Calculated properties

According to the RPA on the rivals' mixture (on r2SCAN's orbitals), HfZr4N6 in Cmcm has an energy relative to the competing phase assemblage in the random-phase approximation of 49 meV/atom. At the the RPA on the rivals' mixture (on r2SCAN's orbitals) level, Zr2AlC MAX phase shows an energy relative to the competing phase assemblage in the random-phase approximation of 18 meV/atom.